First-principles data

AuCu5 (space group Cmmm, no. 65)
functional: r2SCAN
formation energy: -0.02 eV per atom

AlGa2PSb2 (space group I-4m2, no. 119)
functional: DD-PBE0
calculated widest gap near the Fermi level: 0.895 eV
calculated gap between filled and empty levels: 0.895 eV